{"compound": "bare Si0.5Ge0.5(100), with buckled dimers (p(2×2))", "system": "recoil ejection of Ge from the surface, kick along the outward normal to the Ge atom, which has 3 Ge-Si bonds to the surface and lies 0.05 Å below the highest atom, 1.22 nm² cell at 0 K", "method": "r2SCAN molecular dynamics", "remark": "not checked against measurements; a weaker kick sends it skimming sideways, and might free it in the end; from the kinematics of one elastic head-on hit from behind, so not a sputtering threshold", "incident He ion energy E_i at which T_max reaches the recoil threshold [eV]": 40.5, "incident Ne ion energy E_i at which T_max reaches the recoil threshold [eV]": 11.8, "incident Ar ion energy E_i at which T_max reaches the recoil threshold [eV]": 8.76, "incident Kr ion energy E_i at which T_max reaches the recoil threshold [eV]": 8.06, "incident Xe ion energy E_i at which T_max reaches the recoil threshold [eV]": 8.75, "lowest primary electron energy able to impart the threshold recoil [keV]": 219}
{"compound": "bare tetragonal W2N(001), of the β-Mo2N type", "system": "recoil ejection of N from the surface, N knocked outward at 0° to the surface normal, no atom higher, 5 N-W bonds to the substrate, 1.46 nm² supercell at 0 K", "method": "r2SCAN molecular dynamics", "remark": "not checked against measurements; from the kinematics of one elastic head-on hit from behind, so not a sputtering threshold", "incident He ion energy E_i at which T_max reaches the recoil threshold [eV]": 12.0, "incident Ne ion energy E_i at which T_max reaches the recoil threshold [eV]": 8.58, "incident Ar ion energy E_i at which T_max reaches the recoil threshold [eV]": 10.8, "incident Kr ion energy E_i at which T_max reaches the recoil threshold [eV]": 16.9, "incident Xe ion energy E_i at which T_max reaches the recoil threshold [eV]": 23.8, "lowest primary electron energy able to impart the threshold recoil [keV]": 50.5}
{"compound": "Si(100)-(2×1), with one H on each dimer atom, then modified (H replaced by I: 1.7 per nm²)", "system": "recoil ejection of I from the surface, kick along the outward normal to the I atom, which has 1 I-Si bond to the surface and is outermost, 1.18 nm² cell at 0 K", "method": "r2SCAN molecular dynamics", "remark": "this method missed its lab check on differences between elements' cohesive energies; from the kinematics of one elastic head-on hit from behind, so not a sputtering threshold", "incident He ion energy E_i at which T_max reaches the recoil threshold [eV]": 35.0, "incident Ne ion energy E_i at which T_max reaches the recoil threshold [eV]": 8.77, "incident Ar ion energy E_i at which T_max reaches the recoil threshold [eV]": 5.70, "incident Kr ion energy E_i at which T_max reaches the recoil threshold [eV]": 4.34, "incident Xe ion energy E_i at which T_max reaches the recoil threshold [eV]": 4.16, "lowest primary electron energy able to impart the threshold recoil [keV]": 201}
{"compound": "amorphous Si2N2O with 1.7 NH2, 3.4 OH and 3.4 NH per nm²", "system": "recoil ejection of O from the surface, kick along the outward normal to the O atom, which has 2 O-Si bonds to the surface and lies 2.79 Å below the highest atom, 1.18 nm² cell at 0 K", "method": "r2SCAN molecular dynamics", "remark": "not checked against measurements; it passes close to another atom; a learned potential made the glass; from the kinematics of one elastic head-on hit from behind, so not a sputtering threshold", "incident He ion energy E_i at which T_max reaches the recoil threshold [eV]": 25.9, "incident Ne ion energy E_i at which T_max reaches the recoil threshold [eV]": 16.8, "incident Ar ion energy E_i at which T_max reaches the recoil threshold [eV]": 20.3, "incident Kr ion energy E_i at which T_max reaches the recoil threshold [eV]": 30.9, "incident Xe ion energy E_i at which T_max reaches the recoil threshold [eV]": 42.9, "lowest primary electron energy able to impart the threshold recoil [keV]": 109}